Computed values

transition-state theory on r²SCAN+rVV10 predicts that imidazole adsorbed on bare Ru(0001) (1.01 nm² cell) has an Arrhenius parameter Ea of molecular desorption at 250 °C of 2.00 eV, a log10(A_des / s⁻¹) for molecular desorption at 250 °C of 18.6, a 150 °C rate constant for desorption as the intact molecule, as log10(k/s⁻¹) of -5.2, a 250 °C rate constant for desorption as the intact molecule, as log10(k/s⁻¹) of -0.7, a 350 °C rate constant for desorption as the intact molecule, as log10(k/s⁻¹) of 2.4 and a 450 °C rate constant for desorption as the intact molecule, as log10(k/s⁻¹) of 4.6. transition-state theory on HSE06-D3(BJ)//r²SCAN+rVV10 gives ZrCl4 adsorbed on a full inhibitor layer of butanethiol (bound by BuSH + OH* → C4H9S* + H2O; 3.3 per nm²), less one molecule per cell, on amorphous HfO2 surface bearing 6.7 OH groups per nm² (1.19 nm² cell) (remark: not checked against measurements; one patch of a glass that a learned potential made; with estimated vibrations) an Arrhenius parameter Ea of molecular desorption at 250 °C of 1.92 eV, a 150 °C rate constant for desorption as the intact molecule, as log10(k/s⁻¹) of -3.7, a 250 °C rate constant for desorption as the intact molecule, as log10(k/s⁻¹) of 0.6 and a 350 °C rate constant for desorption as the intact molecule, as log10(k/s⁻¹) of 3.6. transition-state theory on r²SCAN+rVV10 gives MoF6 adsorbed on bare Ta(110) (1.23 nm² cell) (remark: the adsorbed molecule has a nearly broken bond) an Arrhenius parameter Ea of molecular desorption at 250 °C of 4.20 eV, a log10(A_des / s⁻¹) for molecular desorption at 250 °C of 15.5, a 150 °C rate constant for desorption as the intact molecule, as log10(k/s⁻¹) of -34.6, a 250 °C rate constant for desorption as the intact molecule, as log10(k/s⁻¹) of -25.0, a 350 °C rate constant for desorption as the intact molecule, as log10(k/s⁻¹) of -18.5 and a 450 °C rate constant for desorption as the intact molecule, as log10(k/s⁻¹) of -13.9. transition-state theory on rev-vdW-DF2//r²SCAN+rVV10 predicts that tricarbonyl(trimethylenemethane)ruthenium adsorbed on a full inhibitor layer of (dimethylamino)dimethyl(octyl)silane (bound by SiMe2(nOct)(NMe2) + H* → SiC10H23* + C2H7N; 2.8 per nm²), less one molecule per cell, on amorphous SiO2 surface bearing 4.1 OH groups per nm² (1.45 nm² cell) (remark: not checked against measurements; one patch of a glass that a learned potential made; the reference layer relaxed to a lower form; the slab has a lower form; with estimated vibrations) has an Arrhenius parameter Ea of molecular desorption at 250 °C of 0.51 eV, a 150 °C rate constant for desorption as the intact molecule, as log10(k/s⁻¹) of 11.4 and a 250 °C rate constant for desorption as the intact molecule, as log10(k/s⁻¹) of 12.6. transition-state theory on r²SCAN+rVV10 gives RuO4 adsorbed on a full inhibitor layer of butyltrihydroxysilane (bound by Si(nBu)(OH)3 → SiC4H11O3* + ½ H2; 5.4 per nm²), less one molecule per cell, on Cu (111), bare (1.48 nm² cell) (remark: not checked against measurements; it binds more strongly between the inhibitors; the reference layer relaxed to a lower form; with estimated vibrations) an Arrhenius parameter Ea of molecular desorption at 250 °C of 0.80 eV, a log10(A_des / s⁻¹) for molecular desorption at 250 °C of 15.4, a 150 °C rate constant for desorption as the intact molecule, as log10(k/s⁻¹) of 5.8, a 250 °C rate constant for desorption as the intact molecule, as log10(k/s⁻¹) of 7.7 and a 350 °C rate constant for desorption as the intact molecule, as log10(k/s⁻¹) of 8.9. transition-state theory on optB88-vdW//r²SCAN+rVV10 predicts that MoOCl4 adsorbed on a full inhibitor layer of 3-hexyne (bound by hexyne → C6H9* + ½ H2; 2.8 per nm²), less one molecule per cell, on clean TiN(100) (1.78 nm² cell) (remark: not checked against measurements; its electronic state is in doubt; with estimated vibrations) has an Arrhenius parameter Ea of molecular desorption at 400 °C of 4.61 eV, a 250 °C rate constant for desorption as the intact molecule, as log10(k/s⁻¹) of -25.6, a 400 °C rate constant for desorption as the intact molecule, as log10(k/s⁻¹) of -15.6 and a 550 °C rate constant for desorption as the intact molecule, as log10(k/s⁻¹) of -9.4. transition-state theory on optB88-vdW//r²SCAN+rVV10 gives (dimethylamino)trimethylsilane adsorbed on θ-TaN(0001), with a full layer of NH in the places of the next N (0.89 nm² cell) (remark: not checked against measurements; a structure isn't fully relaxed; its electronic state is in doubt) an Arrhenius parameter Ea of molecular desorption at 250 °C of 0.67 eV, a 150 °C rate constant for desorption as the intact molecule, as log10(k/s⁻¹) of 9.5, a 250 °C rate constant for desorption as the intact molecule, as log10(k/s⁻¹) of 11.0, a 350 °C rate constant for desorption as the intact molecule, as log10(k/s⁻¹) of 12.0 and a 450 °C rate constant for desorption as the intact molecule, as log10(k/s⁻¹) of 12.7. transition-state theory on r²SCAN+rVV10 predicts that H2 adsorbed on β-Si3N4(0001) with 6.0 OH and 6.0 NH per nm², carrying the product of O-H* + Ru(EtCp)(NC4H4) → O-Ru(EtCp)* + pyrrole (1.50 nm² cell) (remark: not checked against measurements; the slab has a lower form) has an Arrhenius parameter Ea of molecular desorption at 250 °C of 0.52 eV, a log10(A_des / s⁻¹) for molecular desorption at 250 °C of 15.3, a 150 °C rate constant for desorption as the intact molecule, as log10(k/s⁻¹) of 9.0, a 250 °C rate constant for desorption as the intact molecule, as log10(k/s⁻¹) of 10.2, a 350 °C rate constant for desorption as the intact molecule, as log10(k/s⁻¹) of 11.0 and a 450 °C rate constant for desorption as the intact molecule, as log10(k/s⁻¹) of 11.6.